At the r2SCAN+U level, Cs2LiCeBr6 (Fm-3m) shows a cesium 5p occupation number per atom of 6.0, a DOS-weighted average of E − E_VBM over occupied Cs 5p states of -7.95 eV, a cerium 5d occupation number per atom of 1.7, a cerium 4f occupation number per atom of 1.2, a DOS-weighted average of E − E_VBM over occupied Ce 4f states of -0.17 eV and a bromine 4p occupation number per atom of 5.6.
According to DFT-r2SCAN, Ga4ZnIr3Ca2 (P-4m2) has a shortest Ir–Ga distance of 2.48 angstrom, a shortest Zn–Ga distance of 2.52 angstrom and a shortest Ca–Ir distance of 3.13 angstrom.
At the DFT-r2SCAN level, AlSr3Si3 (C2/m) shows a heat of formation of -0.47 eV atom⁻¹.
According to r2SCAN+SOC, CsCl5 (C2/m) has a hole-band spin splitting of 0.00 meV, a valence-band spin-splitting coefficient α of 0.00 eV Å, a conduction-band spin splitting Δc of 0.00 meV and a conduction band spin splitting parameter αc of 0.00 eV Å.
At the DFT-r2SCAN level, Sn6Co4Hf (I-42m) shows a μ_0M_s of 0.042 T and a spin polarization of the density of states at the Fermi level of -10 %.
At the r2SCAN+U+rVV10 level, Mn2TlCs3Cl9 (P-3m1) shows a DOS(EF) (with SOC) of 0.11 per eV per atom.
At the r2SCAN shifted to the HSE06 gap level, NpBaNa2F8 (I-4m2) shows an absorption threshold for vertical transitions at α = 1 μm⁻¹ of 6.83 eV, a theoretical absorption edge offset above Eg of 2.71 eV, an absorption threshold for vertical transitions at α = 10 μm⁻¹ of 7.03 eV, a direct absorption coefficient at 589 nm of 0.00 per μm and a photovoltaic efficiency limit of a 0.5 μm film from direct optical transitions of 0.0 %.
According to r2SCAN+rVV10, PuMgI6 (P-31m) has a spacing between the uppermost valence band and the next one of like spin of 0.07 eV.
According to DFT-r2SCAN, SrThP2O8 (C2) has an avg. Bader vol. (Sr) of 17.3 Å^3, an avg. Bader vol. (Th) of 17.3 Å^3, an avg. Bader vol. (P) of 2.8 Å^3 and an avg. Bader vol. (O) of 15.6 Å^3.
According to r2SCAN+rVV10, ZrCs2P2 (Ibam) has an atomic volume of 37.2 Å^3/atom.
According to DFT-r2SCAN, Ca8Ir2Ga (C2/m) has a ρ × λ (worst axis) of 29.4 ×10⁻¹⁶ Ω m².
At the DFT-r2SCAN level, AlPd2Mg (Fm-3m) shows a free-carrier plasma energy without interband screening of 8.24 eV, a lowest plasmon energy ħω_pl of 15.83 eV, a localized surface plasmon resonance quality factor −ε1/ε2 at 633 nm of 2.5, an absorptance averaged over the solar spectrum in the opaque limit of 23 %, a VLT (10 nm film) of 60 % and an average interband contribution to Im(ε) in the 800–2500 nm range of 1.7.